DFT results

Formula & Space group & System & Theory & Result \\
\hline
YScGe$_{2}$ & Amm2 & - & MS-B86bl & average DOS within approximately ±0.2 eV of the Fermi level 0.488 states/eV per atom; ⟨v$_{F}$⟩ 4.708 10⁵ m/s \\
L12 Pt3Ag & Pm-3m & +1.6% biaxial strain in the (001) plane & WC & average DOS within approximately ±0.2 eV of the Fermi level 0.944 states/eV per atom; ⟨v$_{F}$⟩ 4.133 10⁵ m/s \\
MgCdHgCuO$_{4}$ & Cm & - & PBEsol & average DOS within approximately ±0.2 eV of the Fermi level 0.193 states/eV per atom; spin polarisation of the electronic states near the Fermi level 53.84 %; highest spin magnetic moment among all atomic sites 0.545 μ_B \\
Pt$_{5}$In & P$\bar{6}$2m & ε$_{biax}$ = +0.8% in the (0001) plane & vdW-DF-cx & average DOS within approximately ±0.2 eV of the Fermi level 1.087 states/eV per atom; energy difference ΔE with respect to the unstrained lattice 1.679 meV per atom; half-trace of the in-plane stress tensor (compression negative) 2.151 GPa \\
LuRu$_{3}$B & Pm$\bar{3}$m & cell parameters taken from HfRu$_{3}$B & mBEEF & average DOS within approximately ±0.2 eV of the Fermi level 1.111 states/eV per atom \\
TmBi$_{2}$O$_{4}$Br & P4/mmm & ε$_{biax}$ = -0.75% in the (001) plane & HSE06 & average DOS within approximately ±0.2 eV of the Fermi level 0.371 states/eV per atom; spin polarisation of the electronic states near the Fermi level -100 %; highest spin magnetic moment among all atomic sites 1.945 μ_B \\
MgCrCl6 & R-3 & - & r2SCAN & average DOS within approximately ±0.2 eV of the Fermi level 0.514 states/eV per atom; spin polarisation of the electronic states near the Fermi level 98.83 %; shear modulus (VRH average) 21.61 GPa; isotropic Young's modulus in the Voigt–Reuss–Hill (VRH) scheme 53.83 GPa; elastic tensor component C$_{11}$ 61.01 GPa; elastic tensor component C$_{12}$ 16.51 GPa \\
TiV$_{2}$Ga$_{3}$ & Cmmm & +1.2% axial strain in the [010] direction & r2SCAN & average DOS within approximately ±0.2 eV of the Fermi level 0.486 states/eV per atom; energy difference ΔE with respect to the unstrained lattice 0.700 meV per atom; σ (uniaxial, tension positive) 1.339 GPa \\